DFT results

HSEsol gives filled skutterudite Fe4LaSb12 an energy of formation of -0.12 eV per atom.